Task: estimate the HSE06 result for Li4Co3OF11 (P1).
Answer: magnitude of the largest Co magnetic moment within atomic spheres 3.14 Bohr magnetons, magnitude of the largest O magnetic moment within atomic spheres 0.19 Bohr magnetons and magnitude of the largest F magnetic moment within atomic spheres 0.13 Bohr magnetons

Task: estimate the r2SCAN result for In2 La1 Pd4 Sr1 (P-6m2, #187).
Answer: strontium electric field gradient (Vzz) -5.89 ×10²¹ V/m², Sr-site field-gradient asymmetry parameter 0.00, modulus of the strontium nuclear quadrupole coupling e²Qq/h 43.5 MHz, highest nuclear quadrupole resonance frequency of strontium 7.24 MHz, lanthanum electric field gradient (Vzz) -7.44 ×10²¹ V/m² and La-site field-gradient asymmetry parameter 0.00

Task: estimate the r2SCAN+rVV10 result for Ca4 Ru1 (Ibam, #72).
Answer: absorption cross section per unit volume of a small sphere in water from 400 to 700 nm 40 μm²/μm³ and absorption cross section per unit volume of a small sphere in water from 700 to 1350 nm 9.4 μm²/μm³

Q: What does r2SCAN give for As1 Au1 O3 (C2/m, #12)?
A: The shear modulus G is 43.5 GPa, the elastic modulus (E) is 116 GPa, the Poisson coefficient is 0.34, the ρ_calc is 8.29 g/cc, the B is 117 GPa and the AU is 5.3.

Q: What does r2SCAN+rVV10 shifted to the HSE06 gap give for C24H28F10N2O6 (P-1)?
A: The principal index of refraction at λ = 589 nm with vibration direction 43° from c is 1.49, the index of refraction at 48° to the b-axis for a wavelength of 589 nm is 1.68 and the refractive index for 589 nm light polarised at an angle of 30° to the a-axis is 1.73.

Q: What does r2SCAN+rVV10 give for Ca1 La2 Te4 Y1 (P2/m, #10)?
A: The mean atomic volume is 31.9 Å³ per atom.

Q: What does r2SCAN give for C1 Sc6 Sn2 (Fm-3m, #225)?
A: The color coordinate L* is 70, the a* coordinate in CIELAB color space is 1, the colour coordinate b* is -2 and the C* value in CIELAB color space is 3.

Q: What does r2SCAN+rVV10 give for Tl2PbHgBr6 (R3)?
A: The Hg–Br nearest-neighbor distance is 2.76 angstrom, the Pb–Br nearest-neighbor distance is 2.95 angstrom and the Tl–Br nearest-neighbor distance is 3.29 angstrom.